- NiMn2O4 [P4_122, No. 91]: r2SCAN max. atomic moment 3.81 Bohr magnetons, magnetic polarization J 0.96 T, ferromagnetic stabilization energy relative to the lowest competing magnetic order -67 meV per magnetic atom [experiment: NiMn2O4 (phase not stated): saturation moment per atom 0.25 μB (4.2 K, cation distribution parameter y = 0.93)]
- Cr3Si-type Nb3Os: r2SCAN modulus of rigidity (G) 94 GPa, Young's modulus E 248 GPa
- Li6Mn5O12 [C2, No. 5]: r2SCAN+U net magnetization 0.13 μB/atom
- MgH2 [Pn-3m]: diffusion Monte Carlo on cohesion (with LDA's fixed nodes, against r2SCAN) diffusion Monte Carlo correction to the cohesive energy -0.02 eV atom⁻¹
- NaAlH4 [P3_121, No. 152]: PBE net magnetization 0.00 μB/atom
- Cs2FeO3 [C2/c, No. 15]: r2SCAN+U enthalpy of formation -1.54 eV atom⁻¹
- AlSbO2F4 [P21/c]: r2SCAN crystallographic density Dx 4.57 g/cc, cohesive energy 4.69 eV atom⁻¹
- Li2NiGa2 [R-3m, No. 166]: r2SCAN net magnetization 0.00 μB/atom
- BeH2F2 [P4_32_12, No. 96]: PBE net magnetization 0.00 μB/atom
- TlCd2AuTe3 [P6_3/mmc, No. 194]: r2SCAN+rVV10 computed energy gap 0.00 eV
- Cs2AuAs [Cmcm, No. 63]: PBE computed energy gap 0.93 eV
- KNa2Sb [Fm-3m, No. 225]: r2SCAN+rVV10 crystallographic density Dx 3.05 g/cc, decomposition energy (negative if stable) -18 meV per atom, cohesive energy 2.08 eV atom⁻¹
- SrScF5 [Cmcm]: r2SCAN+rVV10 atomic volume 15.9 Å³ per atom
- K3BP2 [Immm, No. 71]: r2SCAN net magnetization 0.00 μB/atom
- V2CoH6 [Immm, No. 71]: r2SCAN crystallographic density Dx 4.90 g/cc, decomposition energy (negative if stable) 53 meV per atom, cohesive energy 3.26 eV atom⁻¹, N(EF) 0.24 per eV per atom
- Ir10B [P3m1, No. 156]: r2SCAN enthalpy of formation -0.03 eV atom⁻¹